Calculated properties

Ca2Rh3As2 in C2/m was studied in DFT-r2SCAN, where its bulk modulus equals 79 GPa.

Pt3Cu2 in R-3m was studied in DFT-r2SCAN, where its ħω_p equals 7.14 eV, its v_F,rms equals 5.72 ×10⁵ m/s, its figure of merit ρ_0λ equals 6.61 ×10⁻¹⁶ Ω m², its smallest principal plasma frequency equals 5.46 eV, its highest plasma frequency ω_p in any direction equals 7.85 eV and its ρλ product along the best axis equals 5.60 ×10⁻¹⁶ Ω m².

La2NpTaN6 in P2_1/c was studied in DFT-r2SCAN, where its magnitude of C_Q(Ta) equals 462 MHz and its highest pure quadrupole resonance frequency of tantalum equals 92.4 MHz.

Within DFT-r2SCAN, RuIrZn6 in Pmm2 is found to have a real dielectric function ε_1(633 nm) of 0.20 and an imaginary part of the dielectric constant at a wavelength of 633 nm of 23.